Simulation summary

1. Mg-Ru-Pd-In compound MgRuPdIn (space group F-43m), (111) in-plane biaxial strain of -2.4%: DFT-HSE06 softest optical mode frequency at q = 0 (negative if unstable) 165.2 cm⁻¹
2. GeS2 (space group P41212): DFT-HSE06 softest optical mode frequency at q = 0 (negative if unstable) 46.31 cm⁻¹
3. TiSi2C3 (space group P63mc): PET-MAD-S 1.6 (machine-learned potential) softest optical mode frequency at q = 0 (negative if unstable) 87.93 cm⁻¹, direction-averaged lattice contribution to the thermal conductivity at 300 K 161.0 W/(m K), lattice contribution to the thermal conductivity normal to the c axis at 300 K 197.1 W/(m K), lattice thermal conductivity κ_L along c at 300 K 88.76 W/(m K), average lattice thermal conductivity of the isotopically pure crystal at 300 K 184.8 W/(m K)
4. Ni2CuAl3 (space group P-3m1): DFT-r2SCAN softest optical mode frequency at q = 0 (negative if unstable) 126.8 cm⁻¹
5. strontium bismuth selenide Sr2Bi2Se7 (space group Imma): DFT-r2SCAN softest optical mode frequency at q = 0 (negative if unstable) -152.2 cm⁻¹
6. Ba3OTe2 (space group P-3m1): DFT-PBEsol softest optical mode frequency at q = 0 (negative if unstable) -60.61 cm⁻¹
7. Cd3ZnTe4 (space group P3m1): HISS softest optical mode frequency at q = 0 (negative if unstable) 27.19 cm⁻¹
8. CSi (space group C2/m): DFT (LDA) softest optical mode frequency at q = 0 (negative if unstable) 215.9 cm⁻¹
9. Mg2STe6Zn5 (space group R3m): DFT-r2SCAN softest optical mode frequency at q = 0 (negative if unstable) 21.14 cm⁻¹
10. O8PtSSe (space group Cm), (010) in-plane biaxial strain of -0.8%: PET-OMat-S+D3(BJ) (machine-learned potential) softest optical mode frequency at q = 0 (negative if unstable) 78.46 cm⁻¹
11. Nb2WCN2 (space group Amm2), +1.5% shear strain between [010] and [001]: DFT-PBEsol softest optical mode frequency at q = 0 (negative if unstable) 158.1 cm⁻¹
12. SSb4Se4Te (space group P2/m): rev-vdW-DF2 softest optical mode frequency at q = 0 (negative if unstable) 23.59 cm⁻¹
13. O2SbSc6Ta (space group Fm-3m): DFT-HSE06 softest optical mode frequency at q = 0 (negative if unstable) 64.07 cm⁻¹
14. yttrium thallium selenide YTlSe2 (space group P63/mmc): DFT-PBEsol softest optical mode frequency at q = 0 (negative if unstable) 35.65 cm⁻¹, mean high-frequency relative permittivity 8.632, direction-averaged lattice contribution to the thermal conductivity at 300 K 1.619 W/(m K), lattice contribution to the thermal conductivity normal to the c axis at 300 K 1.882 W/(m K), lattice thermal conductivity κ_L along c at 300 K 1.092 W/(m K), average lattice thermal conductivity of the isotopically pure crystal at 300 K 1.624 W/(m K)
15. Br3Ca3P (space group Pm-3m): DFT-r2SCAN softest optical mode frequency at q = 0 (negative if unstable) 44.59 cm⁻¹, mean high-frequency relative permittivity 4.457, static refractive index n(0) averaged over directions 2.111, optical anisotropy Δn (n_e − n_o) 0.000
16. BrLuMoO4 (space group P-1), uniaxially strained by +1.6% along [001], zero transverse strain: DFT-PBEsol softest optical mode frequency at q = 0 (negative if unstable) 49.28 cm⁻¹
17. iron hafnium silicide Fe4HfSi3 (space group P4/mmm), (001) in-plane biaxial strain of -3%: DFT-HSE06 softest optical mode frequency at q = 0 (negative if unstable) 177.2 cm⁻¹
18. TiPtCu2 (space group Cmcm): DFT-PBEsol softest optical mode frequency at q = 0 (negative if unstable) 71.59 cm⁻¹, electron-phonon coupling constant λ 0.473, average distance an electron travels between collisions at 300 K 3.001 nm
19. Hf-Zr-Ga compound HfZrGa (space group P63/mmc): PET-OMat-S (machine-learned potential) softest optical mode frequency at q = 0 (negative if unstable) 60.30 cm⁻¹
20. Cl4SeTe3Zr2 (space group Cm): DFT-r2SCAN softest optical mode frequency at q = 0 (negative if unstable) 55.06 cm⁻¹
21. strontium iron platinum phosphide SrFePtP2 (space group I-4m2): DFT-PBEsol softest optical mode frequency at q = 0 (negative if unstable) 93.46 cm⁻¹
22. Sc4Zr2Al2ON (space group I4/mmm), on the lattice of Sc4Zr2In2ON: DFT-r2SCAN softest optical mode frequency at q = 0 (negative if unstable) 83.00 cm⁻¹
23. Al2Li2S3Se (space group C2): MACE-MPA-0 (machine-learned potential) softest optical mode frequency at q = 0 (negative if unstable) 98.54 cm⁻¹
24. Ta-Al-W compound Ta4AlW5 (space group P4/mmm), (001) in-plane biaxial strain of +1%: SevenNet-0 (machine-learned potential) softest optical mode frequency at q = 0 (negative if unstable) 40.62 cm⁻¹